## Fe2PtNi5 [P4/mmm]
DFT-r2SCAN results
net magnetic moment: 1.30 μB per atom

## Eu2PdGa10 [I4/mmm]
PBE+U results
net magnetic moment: 0.00 μB per atom

## Cs4CdNi3F12 [R-3m], +3.6% biaxial strain in the (0001) plane, other dimensions held
DFT-r2SCAN results
net magnetic moment: 0.30 μB per atom

## PbFe2SnO6 [R3]
DFT-PBEsol results
net magnetic moment: 0.00 μB per atom